At the r2SCAN meta-GGA level, Fe3CoSi4 in R3 shows an energy of formation of -0.3 eV/atom.
At the r2SCAN meta-GGA level, Na2HgGeS4 in Pmn21 shows an energy of formation of -0.8 eV/atom.
According to r2SCAN+rVV10, a (100) slab of ordered Mg0.5Hg0.125Cd0.25Zn0.125Sb2 in I222 has a surface energy of 0.5 J/m2.
According to r2SCAN meta-GGA, Al6Ni5O14 in Pmma (temperature: 300) has a share of the heat-carrying phonons' scattering that is by four-phonon collisions at 300 K by the Boltzmann equation in r2SCAN of 3.9 % and a free path beyond which half of the heat is carried at 300 K by the Boltzmann equation in r2SCAN of 41.6 nm.
According to r2SCAN+rVV10, AsInSiSn in R3m has a net moment of 0.0 μB/atom.
According to r2SCAN+rVV10, MgS2Sc in Fd-3m has a density of 3.17 g/cm³, an energy above competing phases of 97 meV/atom, a cohesive energy of 4.87 eV/atom and a states at Fermi level of 0.43 per eV per atom.
At the r2SCAN+rVV10 level, AuSr2Te in Cmcm shows a highest plasma frequency of any direction of 3.70 eV.
At the r2SCAN+rVV10 level, ordered Ga2Te1.75Se1.25 in P1 shows a bulk modulus of 34 GPa.